Simulation summary

MnP-type PdGe, at 2.5 GPa | DFT-r2SCAN | density of states within about 0.2 eV of the Fermi energy: 0.231 states/eV per atom
InSn3 (I-42d) | r²SCAN+rVV10 (remark: doubtful: it includes the strain energy of another functional's geometry) | formation enthalpy: 0.05 eV per atom
rock-salt GeSe (Fm-3m) | PET-MAD-S 1.6 (machine-learned potential) (remark: doubtful: it includes the strain energy of another functional's geometry) | formation enthalpy: -0.14 eV per atom [experimental value: GeSe (Pnma): formation enthalpy -50.3 kJ/mol (298.15 K, fluorine combustion calorimetry)]
BaSiBi2 (Cmcm) | DFT (LDA) | volume per atom: 29.7 Å³ per atom
Zr2Hf2PtSe10 (P3m1) | DFT (LDA) (remark: doubtful: it includes the strain energy of another functional's geometry) | formation enthalpy: -1.14 eV per atom
MgZn5Se2Te4 (P3m1), on the lattice of MgCd5Se2Te4 | PET-OMat-S (machine-learned potential) | K0: 17 GPa
ScTiNO2 (Imma) | SCAN | theoretical band-gap energy: 0.16 eV
Sr2PdPtAu2Al4 (Amm2) | DFT-PBEsol | volume per atom: 20.4 Å³ per atom